M-yttrium niobate, substitutional rhodium impurity at the niobium site, 1 out of 4 by MACE-MPA-0+D3(BJ) (machine-learned potential) => substitution energy 8.35 eV
Zr8CuNiGa2 in P422 by DFT-PBEsol => cell volume per atom 18.9 Å^3/atom
TeAsCl in P3m1, sheet, 1 layer by rVV10 => ΔH_f -0.30 eV atom⁻¹
CsGaSe2 in C2/c, neutral Cs vacancy, 32-atom cell by DFT-PBEsol (remark: doubtful) => net magnetic moment of the simulation cell (spin only) 0.181 μ_B, maximum atom-resolved spin moment 0.015 μ_B
PtNi3 in C2/m, (010) surface, 7.8 Å thick film by DFT-PBEsol => total magnetic moment per atom 0.63 μB per atom
Mg2CoAl3 in P63/mmc, neutral Mg vacancy, 36-atom cell, from the pure elements by DFT-PBEsol => defect formation enthalpy ΔH_f 1.74 eV
Tl2Pd3Se4 in Fmmm, (110) surface, 10.8 Å thick film by DFT-r2SCAN => mean nearest-neighbour distance 2.579 Å, extent of the slab's atomic coordinates along the surface normal 9.397 Å, smallest interatomic separation 2.433 Å
PdAuSn4 in P4/mmm, substitutional cadmium impurity at the tin site, 6.25% Cd doping by DFT-PBEsol => N(E) within ~0.4 eV of E_F 0.410 states/eV per atom
RhPd2Cu5 in I4/mmm, (100) surface, 7.6 Å thick film by DFT-HSE06 => calculated energy band gap 0.00 eV
SnCl2 (stannous chloride) in C2/m, neutral tin-site vacancy (6-fold site), supercell size: 27 atoms by rVV10 => average outward breathing displacement of the defect's nearest neighbours -0.086 Å, largest atomic shift in the host crystal 0.474 Å
Au8Al in I4/mmm by EAM (force field) => bulk elastic modulus 151 GPa
ZrNbGe2Sb2 in P4mm, neutral zirconium on the germanium site, 24-atom supercell, referenced to the pure elements by DFT-PBEsol => defect formation enthalpy ΔH_f 1.98 eV